Simulation summary

r²SCAN gives HfMn in Pm-3m a shear modulus μ of 18 GPa and a Young's modulus of 50 GPa. r²SCAN predicts that Cu2Al2Te3S in C2 has a shear modulus μ of 29 GPa and a Young's modulus of 76 GPa.